## B4PAsSb2 (I-42m)
GGA-PBEsol results
enthalpy of formation: 0.2 eV per atom

## ordered Mg0.5Zn0.5S0.5Se0.5 (Pmm2), (010)-plane biaxial strain: +0.8%
PET-OMat-S (machine-learned potential) results
cell volume per atom: 24 Å³/atom

## ordered Hf0.5Zr0.5Ge0.5Si0.5 (P4/mmm)
r²SCAN results
C13: 42.46 GPa
C33: 273.3 GPa
C44: 30.39 GPa
Voigt-Reuss-Hill Poisson ratio ν_VRH: 0.304
polycrystalline longitudinal elastic wave velocity vl: 4.949 km/s
transverse wave speed cT in a polycrystalline solid: 2.624 km/s

## NbRuPtAl (P4mm)
GGA-PBEsol results
cell volume per atom: 15 Å³/atom